{"compound": "CoIn4Cu5", "space_group": "P3m1", "method": "PBEsol", "average volume per atom [A^3/atom]": 16.4}
{"compound": "La2PtCuAl4", "space_group": "Amm2", "method": "PBEsol", "lowest zone-centre optic mode frequency (negative when imaginary) [1/cm]": 88.69}
{"compound": "TiWMoCo", "space_group": "Imm2", "system": "+1% uniaxial strain along [010]", "method": "HSE06", "calculated E_gap [eV]": 0.00}
{"compound": "Co2Ga2Se5", "space_group": "P-3m1", "method": "v2-sregTM", "magnetic moment per atom [μB/atom]": 0.22}
{"compound": "CdGa2SnAs4", "space_group": "I-42m", "method": "r2SCAN", "VRH shear modulus G [GPa]": 34.31, "modulus of elasticity (Hill average) [GPa]": 87.07, "C11 [GPa]": 93.22, "C12 [GPa]": 47.20, "C13 [GPa]": 47.37}
{"compound": "LaPt", "space_group": "P6_3/mmc", "method": "r²SCAN+rVV10", "average volume per atom [A^3/atom]": 26.2}
{"compound": "MgBi2O6", "space_group": "P-421m", "method": "r2SCAN", "VRH shear modulus G [GPa]": 57.59, "modulus of elasticity (Hill average) [GPa]": 150.7, "C11 [GPa]": 163.7, "C12 [GPa]": 118.6, "C13 [GPa]": 93.74, "C33 [GPa]": 252.9}
{"compound": "ScRuNiGe2", "space_group": "I-4m2", "method": "SevenNet-0 (machine-learned potential)", "VRH shear modulus G [GPa]": 19.79, "modulus of elasticity (Hill average) [GPa]": 56.44, "C11 [GPa]": 139.5, "C12 [GPa]": 110.1, "C13 [GPa]": 119.7, "C33 [GPa]": 198.2}
{"compound": "ReSnTeS2Se", "space_group": "Cm", "system": "biaxially strained by +1.5% in the (010) plane", "method": "r2SCAN", "distance from S to its farthest first-shell neighbor [angstrom]": 2.572, "εzz (z normal to the (010) plane) [%]": -0.388}
{"compound": "PdO2F2", "space_group": "P-1", "method": "HSE06+D3", "calculated lowest direct bandgap [eV]": 2.368}
{"compound": "CoAg", "space_group": "P4/nmm", "method": "MACE-MPA-0 (machine-learned potential)", "E_form [eV/atom]": 0.22}
{"compound": "V3Co2", "space_group": "P4/mmm", "system": "lattice fixed to that of V3Ru2", "method": "r2SCAN", "calculated E_gap [eV]": 0.00}
{"compound": "SnSi2O6", "space_group": "C222", "system": "under biaxial strain of +2.4% in the (001) plane, other dimensions fixed", "method": "PBEsol", "remark": "doubtful", "hole eff. mass (directional harmonic avg.) [m_0]": 3.548}
{"compound": "GaInPAs", "space_group": "Pmm2", "system": "0.5 GPa", "method": "r2SCAN", "calculated lowest direct bandgap [eV]": 0.762}
{"compound": "TiMoIr4Ag2", "space_group": "P-4m2", "method": "HSE06", "calculated E_gap [eV]": 0.00}
{"compound": "Cr2Ti3O8", "space_group": "C2/m", "system": "on the lattice of Cu2Ti3O8", "method": "r2SCAN", "magnetic moment per atom [μB/atom]": 0.62}